Crystal; Case; Theory; Ground-state Bader charge of In [e]; Bader charge difference Δq of In (defective minus pristine crystal) [e]
bixbyite In2O3; defect pair of a zinc dopant on an indium site and an oxygen-site vacancy, charge +1, on the In site with 6 O at 2.13 to 2.23 Å, atom: In with 5 O at 2.09 to 2.15 Å, 2.4 Å from the defect; DFT (r2SCAN); 1.87; -0.07